First-principles data

[PBEsol+SOC] Zr2CoRh (P4/mmm, tetragonal): net spin moment = 0.26 μB/atom
[DFT-r2SCAN] BaIr2Co (R3m, rhombohedral): net spin moment = 0.63 μB/atom
[LDA+U] wolframite NiWO4, (010) in-plane biaxial strain of +0.75% (remark: not the ground state): net spin moment = 0.33 μB/atom
[DFT-PBEsol] NaMoCl6 (R-3), +2% uniaxial strain along [0001]: net spin moment = 0.12 μB/atom